Computed values

Within CCSD(T) with measured sublimation enthalpies, the reaction MoO2(acac)2(g) + Zn(C2H5)2(g) → Mo(s) + Zn(g) + CHCCCH(g) + 2 C2H4(g) + 6 CO(g) + 7 H2(g) (acac: acetylacetonate) is found to have a heat of reaction at 298 K (ΔH) of 12.52 eV. an unsupported r-HfO2(111) film (R3, 5 cation layers) (indexed on a 5.1 × 5.1 × 5.1 Å cell, with 1 × (OH⁻ added on the positive face and H⁺ added on the negative face) per 44 Å² cell, faces named by its polarization as cut) was studied in one-shot HSE06 on r2SCAN+rVV10 orbitals and geometries (remark: not checked against measurements; the film left that phase as it relaxed, and what it became depends on the search; rough, as the bare film leaves this phase), where its H2O uptake energy of the bare film, normalised to the number of charge pairs placed on its faces (negative if favourable) equals -2.030 eV. A C atom (bonded to H and 2 C; one of 3 alike) of intact adsorbed pyridine on dehydrated a-SiO2 (strained, exposed Si sites, 1.4 free OH nm⁻²) (0.69 nm⁻² coverage) was studied in PBEsol ΔSCF on r2SCAN+rVV10 geometries (remark: not checked against measurements; one small patch, and a learned potential made the glass; the surface is metastable, as it has a lower form; less sure, as electrons probably drifted into a level that the hole pulls down), where its core-level C 1s binding-energy shift (relative to C bonded to H and 2 C in gaseous pyridine, 1.39 and 1.39 Å from its heavy neighbours) equals 1.19 eV. a free-standing wurtzite (P6_3mc) ZnO(0001) slab with 6 cation layers ((2×2) surface cell of 36 Å², Cl⁻ added to the positive face and H⁺ to the negative face, 2 of each) was studied in PBEsol on r2SCAN+rVV10 geometries (remark: not checked against measurements; rough, as the bare film leaves this phase), where its HCl uptake energy of the bare film, normalised to the number of charge pairs placed on its faces (negative if favourable) equals -3.320 eV. CH3C(C)C(C)CH3* → CH3C(C)C(C)CH2* + H* on Ru(0001) was studied in rev-vdW-DF2, where its stretched C-H bond length in the TS geometry (bond breaking) equals 1.47 Å, its absolute value of the transition-state imaginary frequency, frozen slab equals 703 cm^-1, its net QTAIM charge on the adsorbate in the transition state equals -1.00 e and its ZPE difference between transition state and initial state equals -0.17 eV. A Ga atom (bonded to 4 O; 3.89 Å from the defect) at interstitial H (charge -1; as a hydroxyl; nearest metals Ga at 2.4 Å, Zn at 2.5 Å, Zn at 2.5 Å, In at 2.6 Å and In at 3.1 Å) in amorphous InGaZnO4 of low density (5.24 g/cm³) was studied in r²SCAN (remark: not checked against measurements; a learned potential made the glass; metals trap two of the electrons, and in HSE06 such forms are almost never as stable as charge +1; includes a lasting rearrangement of the glass; without the cell's charged background, about 0.2 eV higher per unit of positive charge; with the core hole its sign may differ), where its Ga 1s BE shift (initial state only) vs. mean Ga BE of the defect-free film equals -0.21 eV and its initial-state Ga 1s core-level binding energy shift relative to the same atom in the defect-free structure equals -0.20 eV. initially bare MgO(100), after replacing 2.8 O per nm² by 2 Br each (1.41 nm² cell) was studied in r2SCAN+rVV10 (remark: a rebuilt layer, which a real surface needn't reach), where its N_broken (back bonds, per cell) equals 3. an extra Mg atom in organosilicate glass (SiCOH) with one methyl group to three Si (charge +2, mean over cells) was studied in r²SCAN (remark: not checked against measurements; the glass is a bond-switching model), where its barrier to diffuse 10 Å from its lowest-energy site equals 1.76 eV. Interstitial H (charge 0; with a neutral H atom or a hole on O) in amorphous ternary oxide containing indium and zinc in a mole ratio of 1 to 5 was studied in HSE06 on r2SCAN geometries (remark: not checked against measurements; a learned potential made the glass; such forms are almost never the stable ones; some sites aren't minima in HSE06; some sites ionize in HSE06), where its second-moment width √M_2 of the whole EPR spectrum from In, Ga and H hyperfine couplings (mean value for 10 sites) equals 15.4 mT, its total In, Ga and H hyperfine broadening of the ESR signal (1σ), lowest of 10 sites equals 10.9 mT, its standard deviation σ of the entire electron paramagnetic resonance spectrum due to indium, gallium and hydrogen hyperfine splittings, largest of 10 sites equals 27.9 mT and its site-to-site scatter (1σ, 10 sites) in the standard deviation of the entire EPR pattern arising from In, Ga and H hyperfine interactions equals 5.1 mT. Within ωB97M-V/SMD//B3LYP-D4, the breaking of the Zr-O bond in a cluster model of ZrO2, Zr(OH)3-OZr(OH)3, by aqueous H2O2 along a pathway that preserves the latter's O-O bond (explicit solvation by 3 further H2O, 1 mol dm⁻³ etchant, mechanism in which the metal first coordinates the new ligand) (remark: this method missed its lab check; includes the metal's uptake of water; the metal may hold too few waters; forms with a further bridge, which can be much lower, were left out) is found to have an electronic energy of the third intermediate relative to the separated reactants (with the bond whole and a new group other than water on the metal) of -169.7 kJ/mol, an electronic energy of the fourth saddle point (Zr–O dissociation step) relative to the separated-reactant asymptote of -119.4 kJ mol⁻¹ and an electronic energy of the exit-channel complex relative to the separated-reactant asymptote of -133.5 kJ mol⁻¹. One impact of a neutral 25 eV He atom on clean (100)-oriented tungsten surface (incident along the normal, on a line that passes 1.27 Å from W at the top and 1.01 Å from W 1.5 Å below the top, slab at 0 K, at the moment of the greatest force on the projectile) was studied in RPBE on r2SCAN geometries (remark: not checked against measurements; one trajectory, not a mean), where its potential energy relative to the slab at rest and the projectile at infinity equals 24.31 eV. Within r2SCAN+rVV10, the ligand transfer F* + SiCl4 → Cl* + SiFCl3, which hands Cl to the added Al atom (originally bonded to 5 F; already with 1 Cl in place of as many F) on α-AlF3(01-12) plus one AlF3 unit (lateral cell area of 1.92 nm²) (remark: this method missed its lab check on barriers; a lower path may exist; the barrier may be largely the molecule's release from another site) is found to have an activation energy E_a, referenced to the adsorbed state of 1.22 eV, a TS energy relative to separated reactants of 0.59 eV, a reverse activation energy from the adsorbed products of 1.60 eV and an overall barrier height with desorption, max(E_j − E_i) for state j after state i of 1.22 eV. N bound to the Ti vacancy in TiSi [No. 62] (N neighboring 2 Si and 3 Ti, vacancy creation included, reference states: N2(g) for added N, elemental titanium for removed Ti) was studied in r2SCAN+rVV10 on rescaled r2SCAN geometries (remark: not checked against measurements), where its solution energy without ZPE correction equals 3.22 eV and its E_sol incl. r2SCAN ZPE equals 3.23 eV. CH3 on Co/Si-terminated CoSi(100) was studied in r2SCAN+rVV10//rev-vdW-DF2 (remark: the same calculation in rev-vdW-DF2 missed its lab check on binding energies; the slab's lower magnetic state isn't used), where its ΔG_ads (harmonic approximation, 200 °C, 10 Pa) equals -1.00 eV, its ΔG_ads (harmonic approximation, 300 °C, 10 Pa) equals -0.75 eV and its ΔG_ads (harmonic approximation, 400 °C, 10 Pa) equals -0.51 eV. CH2C(N)CO adsorbed on the Cu (111) facet was studied in rev-vdW-DF2 (remark: this method missed its lab check), where its formation energy ΔE_f with respect to gaseous CH4, NH3, H2O and H2 equals 6.16 eV. Ca_Ge in Ge (atoms exchanged with reservoirs of the pure elements) was studied in HSE06 (remark: an unsure finite-size correction; not checked against measurements), where its defect formation enthalpy with the Fermi energy at midgap equals 1.89 eV, its ground-state defect charge for E_F − E_V = E_g/2 equals -2 e, its E_form at the VBM (q = -1) equals 2.37 eV and its E_form at the VBM (q = -2) equals 2.64 eV. Within PBEsol, B at the coherent interface of Ir(111) with Ru(0001) (one solute atom per 0.77 nm², matched at 1:1 surface cells, rotated by 0°, Ru strained by 0.5% and 0.5%) (remark: the same calculation in r2SCAN missed its lab check; an idealized interface, with no sites tried inside the Ru; the conductor would break within itself first) is found to have a ΔW_sep per solute atom (Rice-Wang), solute on the Ir fracture surface, negative for embrittlement of -1.04 eV. B33 NiZr [No. 63] (crystal structure from r2SCAN, cell edges a, c, b in order of increasing length) was studied in r²SCAN (remark: the lattice has imaginary phonons at 295 K in one or more functionals), where its ballistic-limit conductance per cross-sectional area, current crossing the (111) plane equals 0.508 ×10¹⁵ S/m². LaI [P63/mmc] (r2SCAN structure) was studied in r2SCAN + SOC + Boltzmann transport with a constant mean free path (remark: the same calculation in r2SCAN missed its lab check; the structure isn't fully relaxed; without dispersion, so weakly bound layers or chains may lie too far apart; so anisotropic that a polycrystal's value can lie far from the mean), where its weak-field ordinary Hall coefficient at 295 K with the magnetic field along the a axis equals -9.07 ×10⁻¹⁰ m³/C, its low-field ordinary Hall coefficient R_H at 295 K for B ∥ c equals -8.91 ×10⁻¹⁰ m³/C and its orientation-averaged normal Hall coefficient at 295 K (low field, negative for n-type conduction) equals -9.02 ×10⁻¹⁰ m³/C. the reaction Zr(NH2)(g) + e⁻ → Zr⁺(g) + NH2⁻(g) + e⁻ was studied in B2GP-PLYP-D3(BJ)//ωB97X-D3(BJ) (remark: not checked against measurements; a ground state's spin is unsure; spin-contaminated; an atom's spin-orbit lowering may be too small), where its thermodynamic threshold energy at 0 K equals 9.80 eV. Within r²SCAN, C diffusion in fcc Rh (bulk) (remark: this method missed its lab check) is found to have an E(substitutional C) − E(most stable C state there) of 1.31 eV and an energy penalty for interstitial occupancy by C relative to its most stable state there of 0.00 eV. Within harmonic transition-state theory on rev-vdW-DF2, the reaction Mo((CH3)3CNH)((CH3)3CN)(NH3)* → Mo((CH3)3CNH)((CH3)3CN)(NH2)* + H* on Mo/N-terminated β-Mo2N(001) (remark: this method missed its lab check on barriers; the program warned about an electronic state; the barrier may be too low, as DFT didn't follow the whole path) is found to have a 200 °C forward rate constant, log10(k/s⁻¹) of 5.5, a 300 °C forward rate constant, log10(k/s⁻¹) of 6.7, a 400 °C forward rate constant, log10(k/s⁻¹) of 7.5 and a log10 of the reverse rate coefficient in s⁻¹ per surface site at 300 °C, for unit coverages of the reacting species of 0.6. Within binary-encounter-Bethe (BEB) theory on Hartree-Fock orbitals with an ωB97M-V threshold, gaseous LuS (name: lutetium monosulfide) (remark: not checked against measurements; Hartree-Fock's electronic state may differ from DFT's) is found to have a total ionisation cross section σ_ion for 50 eV electrons of 10.2 Å², a total ionisation cross section σ_ion for 70 eV electrons of 10.0 Å², a total ionisation cross section σ_ion for 100 eV electrons of 9.23 Å², a total ionisation cross section σ_ion for 200 eV electrons of 7.02 Å², a total ionisation cross section σ_ion for 500 eV electrons of 4.24 Å² and a total ionisation cross section σ_ion for 1000 eV electrons of 2.71 Å². Within vdW-DF2, O2 on NH-terminated θ-TaN(0001), a complete NH layer occupying the next N sites (undissociated, 1.12 molecules/nm²) (remark: not checked against measurements; an idealized termination) is found to have an adsorption energy E_ads (negative = exothermic) of -0.47 eV.